Crystal	Case	Method	Remark	Result
the reaction SiHCl3* → SiHCl2* + Cl* on Si-terminated tetragonal WSi2(112) precovered with 4.0 N(CH3)2 per nm²	1.24 nm² cell	rev-vdW-DF2	this method missed its lab check on clean surfaces' barriers; the barrier may be too low, as DFT didn't follow the whole path	forward activation barrier from the adsorbed reactant 1.01 eV; activation energy of the reverse reaction from the separately adsorbed products 1.69 eV; ETS − E(gas-phase reactant) 0.64 eV
dissociation of adsorbed HCHO into adsorbed HCO and H on CH2CHCHCH2-precovered Ru(0001) (2.0 CH2CHCHCH2 per nm²)	1.02 nm² cell	rev-vdW-DF2	this method missed its lab check on clean surfaces' barriers	forward activation barrier from the adsorbed reactant 0.22 eV; ΔΔE_TS (covered − clean, each vs. gas phase) -0.01 eV
dissociation of adsorbed MoCl4 into MoCl3* and Cl* on Si-terminated Mo5Si3(110)	-	RPBE//rev-vdW-DF2	a bond is so stretched that an adsorbate may be little more than its pieces; the path may not begin at the reactant's pose; it probably has a faster way to split	forward activation barrier from the adsorbed reactant 0.01 eV
reaction NiCp(NO)* → Ni(NO)* + (Cp)* on Al/Ni-terminated NiAl(110) precovered with 6.4 CH3 per nm²	0.94 nm² cell	optB88-vdW//rev-vdW-DF2	the same calculation in rev-vdW-DF2 missed its lab check on clean surfaces' barriers; a lower path may have been missed; only an estimate, as no saddle converged	forward activation barrier from the adsorbed reactant 2.43 eV; ETS − E(gas-phase reactant) 0.52 eV
reaction Si3H8* → SiH3SiHSiH3* + H* on Si-terminated IrSi(011) (axes b < a < c) precovered with 4.4 PF3 per nm²	1.57 nm² cell	optB88-vdW//rev-vdW-DF2	the same calculation in rev-vdW-DF2 missed its lab check on clean surfaces' barriers	forward activation barrier from the adsorbed reactant 1.31 eV; ETS − E(gas-phase reactant) 0.74 eV
reaction Ni(CH2CHCH2)(Cp)* → Ni(Cp)* + CH2CHCH2* on Ni/Si-terminated NiSi(111) precovered with 3.5 CH3 per nm²	1.16 nm² cell	rev-vdW-DF2	this method missed its lab check on clean surfaces' barriers; the layer rearranges into a higher form than its reference, and a lower one may exist; DFT didn't follow the whole path	forward activation barrier from the adsorbed reactant 0.45 eV; ETS − E(gas-phase reactant) -0.70 eV
CH2C(O)CHCCH(a) → CH2C(O)CHCC(a) + H(a) on RuAl(110)-Al/Ru	-	RPBE//rev-vdW-DF2	-	forward activation barrier from the adsorbed reactant 0.59 eV
the reaction Rh(MeCp)(chd)* → Rh(cyclo[C(CH2)CHCHCHCH])(chd)* + H* on Rh(211) precovered with 11.2 H per nm²	1.78 nm² cell, chd: 1,3-cyclohexadiene	RPBE//rev-vdW-DF2	an adsorbate's ring lies on the surface, and has nearly left its metal; the saddle has no imaginary mode on a rigid slab; the reactant is unbound in this method, so this means little	forward activation barrier from the adsorbed reactant 0.81 eV
dissociation of adsorbed Al(CH3O)I into adsorbed AlI and CH3O on the Al-terminated (110) surface of D0₂₃ ZrAl3	-	optB88-vdW//rev-vdW-DF2	the same calculation in rev-vdW-DF2 missed its lab check	forward activation barrier from the adsorbed reactant 0.71 eV
reaction NiCp2* → Ni(cyclo[CCHCHCHCH])(Cp)* + H* on Al-terminated Ni2Al3(10-11)	-	optB88-vdW//rev-vdW-DF2	the same calculation in rev-vdW-DF2 missed its lab check	forward activation barrier from the adsorbed reactant 1.33 eV; ETS − E(gas-phase reactant) -0.63 eV
dissociation of adsorbed CH3OH into adsorbed CH2OH and H on CO-precovered Mo(321) (9.0 CO per nm²)	1.11 nm² cell	optB88-vdW//rev-vdW-DF2	the same calculation in rev-vdW-DF2 missed its lab check on clean surfaces' barriers; the layer has a lower arrangement that the search missed; the search may have missed a lower arrangement of the layer	forward activation barrier from the adsorbed reactant 1.48 eV; ΔΔE_TS (covered − clean, each vs. gas phase) 0.55 eV
the reaction SiHCl3* → SiHCl2* + Cl* on Si-terminated CoSi2(111) precovered with 5.4 Co per nm²	1.12 nm² cell	RPBE//rev-vdW-DF2	it may split as it lands; the program warned about an electronic state; DFT didn't follow the whole path; the reactant is unbound in this method, so this means little	forward activation barrier from the adsorbed reactant 0.24 eV
elementary step CH2C(O)CC(CH)O* → CH2C(O)CCO* + CH* on Ir(211) at an O precoverage of 3.7 nm⁻²	1.09 nm² cell	r²SCAN+rVV10//rev-vdW-DF2	the same calculation in rev-vdW-DF2 missed its lab check on clean surfaces' barriers	forward activation barrier from the adsorbed reactant 1.60 eV; activation energy of the reverse reaction from the separately adsorbed products 1.45 eV; ΔΔE_TS (covered − clean, each vs. gas phase) 1.39 eV
C2H2(ads) → 2 CH(ads) on Mo3Si(110) (Si-terminated) with a preadsorbed Si coverage of 17.7 nm⁻²	1.35 nm² cell	RPBE//rev-vdW-DF2	the surface itself rearranges; the search may have missed a lower arrangement of the layer; the barrier may be too low, as DFT didn't follow the whole path	forward activation barrier from the adsorbed reactant 1.62 eV; ETS − E(gas-phase reactant) -0.27 eV; ΔΔE_TS (covered − clean, each vs. gas phase) 0.34 eV
reaction SiHCl3* → SiHCl2* + Cl* on Si-terminated C54-TiSi2(111) precovered with 3.9 (Cp) per nm²	1.82 nm² cell	RPBE//rev-vdW-DF2	the layer has a lower arrangement that the search missed; the reactant is unbound in this method, so this means little	forward activation barrier from the adsorbed reactant 3.14 eV
reaction Mo(PF3)* → Mo* + PF3* on Mo/Si-terminated tetragonal MoSi2(110)	-	RPBE//rev-vdW-DF2	a ligand is bound by another atom than usual; the saddle has no imaginary mode on a rigid slab	forward activation barrier from the adsorbed reactant 0.07 eV